Simulation summary

crystal, symmetry, theory, result
Hf5VPd4, #65, DFT (r2SCAN), density 12.36 g/cm³; mean distance to the nearest neighbour 2.803 Å; lattice constant a 4.845 Å; lattice constant b 15.69 Å; lattice constant c 4.840 Å; mean distance from V to its 8 nearest neighbours 3.011 Å
4H-Au, P63/mmc, DFT-PBEsol, density of states within about 0.2 eV of the Fermi level 0.294 states/eV per atom; mean Fermi velocity 12.94 10⁵ m/s